{"compound": "CdIr2F12", "space_group": "C2/c", "method": "r²SCAN", "principal EFG component Vzz at the Cd site [×10²¹ V/m²]": 6.38, "cadmium electric field gradient (EFG) asymmetry parameter": 0.38}
{"compound": "Zr4NbRh3", "space_group": "P4/mmm", "method": "r²SCAN", "formation energy per atom [eV atom⁻¹]": -0.61}